{"compound": "bare Al(111) slab", "system": "Cl atom (in Cl2HSi; bonded to Si, and to Al of the surface) of reacted SiHCl3 (split into Cl2HSi (on Al) and Cl (on Al)), adsorption density 0.91 nm⁻²", "method": "r2SCAN+rVV10", "remark": "other products may be lower", "Cl-Si bond distance [angstrom]": 2.19, "interatomic distance of the Cl-Al bond (adsorbate to substrate) [angstrom]": 2.60, "height relative to the topmost heavy atom of the surface before adsorption [angstrom]": 2.7}
{"compound": "Si0.5Ge0.5(100)-(2×1), with one Cl on each dimer atom", "system": "surface Cl atom (bonded to Si and Ge; 0.8 Å below the adsorbate-free surface's top heavy atom) beside intact adsorbed O2, coverage 0.82 per nm²", "method": "r2SCAN+rVV10", "remark": "one random arrangement of the alloy; at best metastable, as a reacted form is lower; a bond of the surface opens", "Cl-Si bond distance [angstrom]": 2.19, "Cl-Ge bond distance [angstrom]": 2.58}
{"compound": "bare Pd(111) slab", "system": "Cl atom (in Cl3Si; bonded to Si, and to Pd of the surface) of reacted SiCl4 (split into Cl3Si (on Pd) and Cl (on Pd)), adsorption density 0.95 nm⁻²", "method": "r2SCAN+rVV10", "remark": "other products may be lower", "Cl-Si bond distance [angstrom]": 2.20, "interatomic distance of the Cl-Pd bond (adsorbate to substrate) [angstrom]": 2.60, "height relative to the topmost heavy atom of the surface before adsorption [angstrom]": 2.5}
{"compound": "NH2/NH-terminated β-Si3N4(0001) with 6.0 NH2 nm⁻² and 6.0 NH nm⁻²", "system": "Cl atom (in Cl4H3N2Si2; bonded to Si; one of 4 alike) of the adsorbed product of the step N-Si(SiCl3)Cl2* + N2H4 → N-Si(SiCl3)Cl(NHNH2)* + HCl (earlier: Si2Cl6 binds at N-H and loses Cl as HCl; SiCl3 = trichlorosilyl), adsorption density 0.67 nm⁻²", "method": "r2SCAN+rVV10", "remark": "the product may have lower forms", "Cl-Si bond distance [angstrom]": 2.06, "height relative to the topmost heavy atom of the surface before adsorption [angstrom]": 5.0}